Computed values

We ran r2SCAN on Na4CuPdF8 [P-1] (remark: doubtful: the cell and its end members may not have kept one structure) and found that its energy of mixing from Na2CuF4 and Na2PdF4 in the P21/c structure is 19.93 meV/atom.